Calculated properties

the reaction TiCpCl3* + H* → TiCl3* + CpH* on Si-terminated TiSi(210) (axes b < c < a) by harmonic transition-state theory on RPBE//rev-vdW-DF2 (remark: the saddle is only one stage's, and another may be higher; a lower path, on which other bonds change too, may exist; a much lower path may exist; DFT didn't follow the whole path) → log10 of the forward rate constant in s⁻¹ (200 °C, per site at unit coverages) -2.4, log10 of the forward rate constant in s⁻¹ (300 °C, per site at unit coverages) 0.4, log10 of the forward rate constant in s⁻¹ (400 °C, per site at unit coverages) 2.3, log10 of the backward rate constant in s⁻¹ (300 °C, per site at unit coverages) 4.8
the reaction AlH2(acac)* → AlH2* + acac* on Ir(111), acac: acetylacetonate by harmonic transition-state theory on rev-vdW-DF2 (remark: this method missed its lab check on barriers; a bond is so stretched that an adsorbate may be little more than its pieces; the path may rise further; the barrier may be far too high, as the path may not begin at the reactant's lowest pose; only an estimate, as no saddle converged) → log10 of the forward rate constant in s⁻¹ (200 °C) -25.7, log10 of the forward rate constant in s⁻¹ (300 °C) -19.3, log10 of the forward rate constant in s⁻¹ (400 °C) -14.7, log10 of the backward rate constant in s⁻¹ (300 °C, per site at unit coverages) -5.6
surface step W(OH)* + H* → W* + H₂O* on the W(110) surface by harmonic transition-state theory on RPBE//rev-vdW-DF2 (remark: the saddle is only one stage's, and another may be higher; DFT didn't follow the whole path) → log10 of the forward rate constant in s⁻¹ (200 °C, per site at unit coverages) -6.9, log10 of the forward rate constant in s⁻¹ (300 °C, per site at unit coverages) -3.2, log10 of the forward rate constant in s⁻¹ (400 °C, per site at unit coverages) -0.6, log10 of the backward rate constant in s⁻¹ (300 °C, per site at unit coverages) 11.5
scission of BBB* into B2* and B* on Si-terminated MnP-type RhSi(011) (cell axes ordered b < a < c) by harmonic transition-state theory on rev-vdW-DF2 (remark: this method missed its lab check on barriers) → log10 of the forward rate constant in s⁻¹ (200 °C) 2.9, log10 of the forward rate constant in s⁻¹ (300 °C) 4.6, log10 of the forward rate constant in s⁻¹ (400 °C) 5.8, log10 of the backward rate constant in s⁻¹ (300 °C, per site at unit coverages) 11.2
the reaction Ti(CH3)(NH3)Cl3* → Ti(CH3)Cl3* + NH3* on N/Ti-terminated TiN(100) by harmonic transition-state theory on rev-vdW-DF2 (remark: this method missed its lab check on barriers; only an estimate, as no saddle converged) → log10 of the forward rate constant in s⁻¹ (200 °C) 7.3, log10 of the forward rate constant in s⁻¹ (300 °C) 8.6, log10 of the forward rate constant in s⁻¹ (400 °C) 9.5
conversion of MoO₂(NH₂)Br₂* and H* to MoO₂(NH₂)Br* and HBr* on the mixed Mo–N termination of β-Mo₂N(001) by harmonic transition-state theory on RPBE//rev-vdW-DF2 (remark: a much lower path may exist; only an estimate, as no saddle converged) → log10 of the forward rate constant in s⁻¹ (200 °C, per site at unit coverages) -8.4, log10 of the forward rate constant in s⁻¹ (300 °C, per site at unit coverages) -4.9, log10 of the forward rate constant in s⁻¹ (400 °C, per site at unit coverages) -2.5, log10 of the backward rate constant in s⁻¹ (300 °C, per site at unit coverages) 3.2
the reaction BH3* → BH2* + H* on Mo(110) precovered with 8.0 O per nm², 1.12 nm² cell by harmonic transition-state theory on optB88-vdW//rev-vdW-DF2 (remark: the same calculation in rev-vdW-DF2 missed its lab check on clean surfaces' barriers; the layer rearranges into a higher form than its reference, and a lower one may exist) → log10 of the forward rate constant in s⁻¹ (200 °C) 10.8, log10 of the forward rate constant in s⁻¹ (300 °C) 11.3, log10 of the forward rate constant in s⁻¹ (400 °C) 11.6
CH₃C(CH₃)N* → CH₃C(CH₂)N* + H* on Co(0001) by harmonic transition-state theory on r²SCAN+rVV10//rev-vdW-DF2 (remark: the same calculation in rev-vdW-DF2 missed its lab check on barriers) → log10 of the forward rate constant in s⁻¹ (200 °C) 3.1, log10 of the forward rate constant in s⁻¹ (300 °C) 4.7, log10 of the forward rate constant in s⁻¹ (400 °C) 5.9, log10 of the backward rate constant in s⁻¹ (300 °C, per site at unit coverages) 2.4
O transfer from adsorbed cyclo[CH(O)CH₂CH₂CHCHCH₂CH₂CH] to the Ru(0001) surface to form adsorbed cod, cod: 1,5-cyclooctadiene by harmonic transition-state theory on rev-vdW-DF2 (remark: this method missed its lab check on barriers) → log10 of the forward rate constant in s⁻¹ (200 °C) 5.4, log10 of the forward rate constant in s⁻¹ (300 °C) 6.8, log10 of the forward rate constant in s⁻¹ (400 °C) 7.8, log10 of the backward rate constant in s⁻¹ (300 °C, per site at unit coverages) -2.8
SiOC(CH₃)(CHC(CH₃)(O))* → acac* + Si* on the Cu(111) surface, acac: acetylacetonate by harmonic transition-state theory on RPBE//rev-vdW-DF2 → log10 of the forward rate constant in s⁻¹ (200 °C) 1.9, log10 of the forward rate constant in s⁻¹ (300 °C) 3.8, log10 of the forward rate constant in s⁻¹ (400 °C) 5.1, log10 of the backward rate constant in s⁻¹ (300 °C, per site at unit coverages) 11.8
CNH₂* → CNH* + H* on Ni(111) by harmonic transition-state theory on optB88-vdW//rev-vdW-DF2 (remark: the same calculation in rev-vdW-DF2 missed its lab check on barriers) → log10 of the forward rate constant in s⁻¹ (200 °C) -0.7, log10 of the forward rate constant in s⁻¹ (300 °C) 1.6, log10 of the forward rate constant in s⁻¹ (400 °C) 3.2, log10 of the backward rate constant in s⁻¹ (300 °C, per site at unit coverages) 1.1
the reaction SiFI3* → SiFI2* + I* on Si-terminated C54-TiSi2(111) by harmonic transition-state theory on optB88-vdW//rev-vdW-DF2 (remark: the same calculation in rev-vdW-DF2 missed its lab check on barriers) → log10 of the forward rate constant in s⁻¹ (200 °C) 11.0, log10 of the forward rate constant in s⁻¹ (300 °C) 11.3, log10 of the forward rate constant in s⁻¹ (400 °C) 11.5, log10 of the backward rate constant in s⁻¹ (300 °C, per site at unit coverages) 1.2, log10 of the reaction probability per collision from the gas (300 °C) -0.2